DFT results

ZrTiVN3 (11-20) surface [P3m1], 7.6 Å thin film by r²SCAN => DOS within ~0.2 eV of E_F 0.516 states/eV per atom
VCoSi (010) surface [Pnma], 7.0 Å thin film by GGA-PBE => DOS within ~0.2 eV of E_F 1.288 states/eV per atom
Ta3CN2 (010) surface [Amm2], 9.0 Å thin film by WC => DOS within ~0.2 eV of E_F 0.520 states/eV per atom
3R-Nb2CS2, 2D sheet, layer count 3 by r²SCAN => DOS within ~0.2 eV of E_F 0.308 states/eV per atom